{"formula": "SrRuGe3", "sg": "I4mm", "xc": "r2SCAN", "unscreened plasma energy of free electrons [eV]": 3.99, "least unscreened plasma energy over polarisations [eV]": 3.79, "lowest plasmon [eV]": 15.52, "plasmonic quality −ε1/ε2 at 633 nm": 0.43, "sunlight absorbed by an opaque piece [%]": 40, "daylight through a 10 nm film [%]": 31}
{"formula": "Ag5AsS5", "sg": "C2/m", "xc": "r2SCAN", "volume [Å³ per atom]": 19.3}
{"formula": "Er3NiSi3", "sg": "C2/m", "xc": "r2SCAN", "mean interband ε2 from 800 to 2500 nm": 29}
{"formula": "Ti8Si", "sg": "I4/mmm", "xc": "r2SCAN", "volume [Å³ per atom]": 16.5}